First-principles data

With r2SCAN+rVV10, we obtain for the reaction O-H* + MoF6 → O-MoF5* + HF at a full inhibitor layer of acetic acid (bound by AcOH + OH* → C2H3O2* + H2O; 3.4 per nm²), less one molecule per cell, on amorphous SiO2 with 4.1 OH per nm² (1.45 nm² cell) (remark: not checked against measurements; one patch of a glass that a learned potential made; the slab has a lower form) a TS energy relative to separated reactants of 0.38 eV, an activation barrier relative to the adsorbed state of 0.79 eV, a reaction energy with the products still adsorbed, referenced to the separated reactants of -0.51 eV and a reaction energy from the separated reactants to the separated products of -0.06 eV.